- dissociative ionization of gas-phase GaOBr by electron impact to give GaBr⁺ + O + 2e⁻: PBE0-D3(BJ)//ωB97X-D3(BJ) (remark: not checked against measurements) 0 K thermochemical limit for the reaction 12.50 eV
- pristine wurtzite ZnO(10-10), reaction ZnCl2* + THF(g) → ZnCl2(THF)* at a top Zn atom (originally bonded to 3 O), 1.34 nm² cell: RPBE//r2SCAN+rVV10 (remark: not checked against measurements; a state may be metastable) reaction energy for uptake of the ligand -0.13 eV
- Zr (space group No. 194), interstitial nickel atom: r²SCAN local magnetic moment on Ni 0.0 Bohr magnetons, Ω_rel 13.6 Å3, d_min(Ni-Zr) 2.39 Å
- CH3NH2(ads) → CH3NH(ads) + H(ads) on NiSi(111) with mixed Ni/Si termination: r2SCAN+rVV10//rev-vdW-DF2 (remark: not checked against measurements) reaction energy E_rxn, non-interacting separate adsorbates -0.43 eV
- adsorbed layer of O atoms on Ir(211), 1.09 nm² cell: RPBE//rev-vdW-DF2 (remark: the surface itself rearranges) average formation energy per adsorbate with respect to O2 gas, 18.3 adsorbates/nm² -0.78 eV
- amorphous mixed oxide of indium, gallium and zinc in the atomic proportions 2:1:3, In atom (neighbours O at 2.10, 2.12, 2.17, 2.23, 2.26 and 2.35 Å; nearest metal In at 3.21 Å; 3.12 Å from the defect) at interstitial H (charge 0; as H on metal; nearest metals Zn at 1.8 Å, Zn at 1.9 Å, Zn at 2.6 Å, Ga at 2.6 Å and Zn at 3.0 Å): r²SCAN (remark: a learned potential made the glass; the structure isn't a minimum in HSE06; this form is never the stable one in HSE06) l = 0 component of the spin population in the atom's PAW augmentation sphere -0.001 electrons, p contribution to the atom's net spin in its projector augmented-wave (PAW) sphere -0.001 electrons, d spin density integrated over the atom's PAW sphere 0.000 electrons
- monoclinic Ga2O3, sulfur-on-oxygen substitution, threefold (two octahedral Ga neighbors) O site, neutral, 1e20 defects/cm³, averaged over directions: HSE06 (partly with r2SCAN force constants) + T-matrix and Boltzmann transport (remark: the same calculation in r2SCAN missed its lab check; probably a little high, from the phonon mesh) relative reduction in κ_ph (300 K) 6.8 %, increase in thermal resistivity at 300 K 4.5 m K/kW
- CH3C(CH2)CH3 adsorbed on Al-terminated theta-CuAl2(001): detailed balance with unit sticking on optB88-vdW//rev-vdW-DF2 (remark: the same calculation in rev-vdW-DF2 missed its lab check on binding energies) log10(k_des/s⁻¹) at 200 °C 6.8, log10(k_des/s⁻¹) at 300 °C 8.6, log10(k_des/s⁻¹) at 400 °C 9.9